Calculated properties

[r2SCAN+rVV10] pristine Cu(111), tricarbonyl(1,3-cyclohexadiene)ruthenium adsorbed on a full inhibitor layer of 3-hexyne (bound by hexyne → C6H9* + ½ H2; 2.7 per nm²), simulation cell cross-section 1.48 nm²: shortest distance from the molecule's O to the surface's Cu = 3.00 angstrom, vertical position of the precursor's Ru atom relative to the topmost non-hydrogen atom of the unperturbed layer, positive above = 1.8 angstrom, net QTAIM (Bader) charge of the adsorbed species = -0.04 e